DFT results

In the lab, Fe2O3 (α, corundum, R-3c) shows an ordered moment of 5 μB (for Fe). In the lab, Fe2O3 (γ, maghemite, spinel, Fd-3m) shows a saturation magnetisation of 0.503 T (298 K, approximate, bulk value). We ran r2SCAN+U on ferric oxide (space group No. 36) and found that its max. atomic moment is 3.63 μ_B, its spontaneous magnetization is 0.00 T and its lowest energy among non-FM spin configurations, referenced to FM is -334 meV per magnetic atom.